Calculated properties

Ca2ScPt7P3 in I-4m2, element: P by r2SCAN, harmonic -> root-mean-square displacement of P along one axis at 298 K by r2SCAN 0.07 Å